PBE gives GaGeTe [R-3m] a density of 4.82 g/cm³, an energy above competing phases of 1 meV/atom and a cohesive energy of 3.17 eV/atom. In experiments on it, the density is 5.46 g/cm³ (rhombohedral, calculated from lattice parameters, X-ray).
r²SCAN gives Ac2O3 [P-3m1, No. 164] a net moment of 0.00 μB per atom.
r²SCAN gives RbEuHf2O6 [P-31m, No. 162] an energy of formation of -3.19 eV per atom.
an optimally tuned hybrid (PBE-based) gives KLiMoO4 [P63, No. 173] a tuned share of exact exchange at short range of 28.5 % and a spread of the Wannier function that it's tuned on of 3.02 Å².
r²SCAN predicts that ThFeNi4 [Cmmm, No. 65] has a density of 10.22 g/cm³, an energy above competing phases of -7 meV/atom, a cohesive energy of 5.19 eV/atom and a states at Fermi level of 0.54 per eV per atom.
HSE06 predicts that Mg2TiO4 [Pnma, No. 62] has a volume of 11.2 Å³ per atom.
HSE06 predicts that Fr2TiF6 [Fm-3m] has an energy of formation of -3.38 eV per atom.
r²SCAN predicts that CeOs2B2 [Fddd, No. 70] (no spin) has an energy of formation of -0.53 eV per atom.